First-principles data

adsorbate-free Pd (111) facet, surface Pd atom (bonded to H and 9 Pd; level with the adsorbate-free surface's top heavy atom; one of 2 alike) beside reacted B2H6 (split into B2H5 (on Pd) and H (on Pd)), adsorbed at an areal density of 0.95/nm² by r2SCAN on r2SCAN+rVV10 geometries (remark: other products may be lower) -> Bader atomic charge q(Pd) in the electronic ground state 0.00 e, Q_Bader of Pd (final state, incl. core-hole charge) 0.19 e